DFT results

| Crystal | Symmetry | Case | Method | Work function [eV] |
|---|---|---|---|---|
| (110)-oriented PtZr3N surface | #63 | film thickness 6.4 Å | DFT (PBEsol) | 3.38 |